First-principles data

| formula | symmetry | theory | result |
|---|---|---|---|
| monoclinic Cl₈Mn₂SbTl | C2/m | r2SCAN+U+rVV10 shifted to the HSE06 gap | refractive index at 589 nm for light polarized along b 2.04; 589 nm index of refraction with vibration direction approximately normal to (100) 2.06; refractive index (589 nm, 5° from c) 2.09 |
| tetragonal BaSnTe₄Tl₂ | I4̄2m | r2SCAN+rVV10 shifted to the HSE06 gap | refractive index at 589 nm (E ⊥ c) 3.56; c-axis refractive index at 589 nm 3.94 |
| monoclinic C₃H₅Cl₃MnN₂ | C2/c | r2SCAN+rVV10 shifted to the HSE06 gap | refractive index at 589 nm for light polarized along b 1.69; c-axis refractive index at 589 nm 1.76; refractive index n at 589 nm for polarisation normal to (100) 1.79 |
| monoclinic As₂Ca₆NP | P2₁/c | r2SCAN+rVV10 shifted to the HSE06 gap | real part of the refractive index at 589 nm with the electric field 59° off the a axis 3.20; refractive index (589 nm, 24° from c) 3.27; refractive index at 589 nm for light polarized along b 3.41 |
| triclinic BaHgO₇P₂ | P1̄ | r2SCAN shifted to the HSE06 gap | refractive index n at 14° from [010] (λ = 589 nm) 1.75; refractive index (589 nm, 18° from c) 1.76; real part of the refractive index at 589 nm with the electric field 25° off the a axis 1.80 |
| trigonal Cl₆GePmTl | P3̄1c | r2SCAN+rVV10 shifted to the HSE06 gap | refractive index at 589 nm (E ⊥ c) 2.01; c-axis refractive index at 589 nm 1.96 |
| kieserite-type MgSeO₄·H₂O | - | r2SCAN shifted to the HSE06 gap | refractive index (589 nm, 44° from c) 1.63; refractive index at 589 nm for light polarized along b 1.64; real part of the refractive index at 589 nm with the electric field 17° off the a axis 1.67 |
| monoclinic C₁₅H₁₈O₃S₂ | Cc | r2SCAN+rVV10 shifted to the HSE06 gap | refractive index at 589 nm for light polarized along b 1.70; refractive index n at 589 nm for polarisation normal to (100) 1.74; c-axis refractive index at 589 nm 1.90 |
| orthorhombic CsNaO₃Pb | Cmcm | r2SCAN shifted to the HSE06 gap | refractive index along the a axis at 589 nm 1.98; refractive index at 589 nm for light polarized along b 2.00; c-axis refractive index at 589 nm 2.06 |
| monoclinic S₃Sn₂Tl₂ | C2/c | r2SCAN+rVV10 shifted to the HSE06 gap | refractive index (589 nm, 45° from c) 3.80; refractive index at 589 nm for light polarized along b 4.12; real part of the refractive index at 589 nm with the electric field 29° off the a axis 4.40 |
| monoclinic C₈H₁₈N₂O₄ | C2/m | r2SCAN+rVV10 shifted to the HSE06 gap | refractive index at 589 nm for light polarized along b 1.51; real part of the refractive index at 589 nm with the electric field 31° off the a axis 1.58; refractive index (589 nm, 43° from c) 1.64 |
| SrCrTeO6 | P-31c | r2SCAN shifted to the HSE06 gap | refractive index at 589 nm (E ⊥ c) 2.03; c-axis refractive index at 589 nm 1.89 |
| hexagonal Cl₃FrNi | P6₃/mmc | r2SCAN+U+rVV10 shifted to the HSE06 gap | refractive index at 589 nm (E ⊥ c) 1.81; c-axis refractive index at 589 nm 1.84 |
| monoclinic Br₃HLa₂ | C2/m | r2SCAN+rVV10 shifted to the HSE06 gap | refractive index at 589 nm for light polarized along b 2.00; refractive index n at 589 nm for polarisation normal to (100) 0.84; c-axis refractive index at 589 nm 2.16 |
| tetragonal Li₂O₂ | P4₂/mnm | r2SCAN shifted to the HSE06 gap | refractive index at 589 nm (E ⊥ c) 1.62; c-axis refractive index at 589 nm 1.44 |
| monoclinic Dy₂ErRb₃S₆ | C2/m | r2SCAN+rVV10 shifted to the HSE06 gap | refractive index at 589 nm normal to the ab plane 2.17; refractive index at 589 nm for light polarized along b 2.28; refractive index along the a axis at 589 nm 2.28 |
| monoclinic CoGa₂InO₆ | C2/c | r2SCAN+U shifted to the HSE06 gap | real part of the refractive index at 589 nm with the electric field 20° off the a axis 1.99; refractive index n at 14° from [010] (λ = 589 nm) 2.00; refractive index (589 nm, 25° from c) 2.25 |
| orthorhombic CrO₄Zn | Cmcm | r2SCAN shifted to the HSE06 gap | refractive index along the a axis at 589 nm 2.38; refractive index at 589 nm for light polarized along b 2.35; c-axis refractive index at 589 nm 2.32 |
| monoclinic CuMnO₈Se₂ | C2/m | r2SCAN+U shifted to the HSE06 gap | refractive index at 589 nm for light polarized along b 1.87; real part of the refractive index at 589 nm with the electric field 23° off the a axis 1.88; refractive index (589 nm, 29° from c) 1.95 |
| triclinic C₁₆H₁₆F₃NO₄ | P1̄ | r2SCAN+rVV10 shifted to the HSE06 gap | refractive index n at 589 nm for polarisation normal to (100) 1.57; principal refractive index at 589 nm approximately along b* 1.76; refractive index (589 nm, 3° from c) 1.85 |
| tetragonal NV | I4₁md | r2SCAN shifted to the HSE06 gap | refractive index at 589 nm (E ⊥ c) 3.61; c-axis refractive index at 589 nm 4.78 |
| rhombohedral Cs₂I₆O₁₈Sn | R3̄ | r2SCAN shifted to the HSE06 gap | refractive index at 589 nm (E ⊥ c) 1.96; c-axis refractive index at 589 nm 2.06 |
| trigonal Eu₃MgO₉Ta₂ | P3̄m1 | r2SCAN shifted to the HSE06 gap | refractive index at 589 nm (E ⊥ c) 2.62; c-axis refractive index at 589 nm 2.70 |
| monoclinic Cr₂S₃ | P2₁/m | r2SCAN shifted to the HSE06 gap | real part of the refractive index at 589 nm with the electric field 26° off the a axis 3.67; refractive index at 589 nm for light polarized along b 3.86; refractive index (589 nm, 39° from c) 4.12 |